Computed values

* monoclinic ZrO2 (P21/c), (010) surface, 10.5 Å film: GGA-PBE electron affinity 1.65 eV [measured: ZrO2 (phase not stated): electron affinity 2.5 eV]
* ordered InP$_{0.5}$Sb$_{0.5}$ (P3m1), (11-20) surface, 17.8 Å slab: r²SCAN electron affinity 4.30 eV
* Cs2BrCl (R-3m), (11-20) surface, 10.0 Å film: GGA-PBE electron affinity 1.33 eV
* K$_{3}$P (P6$_{3}$/mmc), (0001) surface, 5.1 Å slab: revPBE+D3(BJ) electron affinity 1.62 eV
* GaP, slab model of the (110) surface, ≈12 Å thick, P → Sb substitution at the outermost P sites: GGA-PBEsol electron affinity 3.97 eV
* Cd$_{2}$MgSeTe$_{2}$ (Cm), (010) surface, 6.7 Å slab: GGA-PBE electron affinity 3.71 eV
* Al$_{2}$GeO$_{7}$Si (Cm), (010) surface, 11.8 Å slab: GGA-PBE electron affinity 4.16 eV
* MgO$_{3}$Si (C2/m), (100) surface, 12.3 Å slab: GGA-PBEsol electron affinity 3.23 eV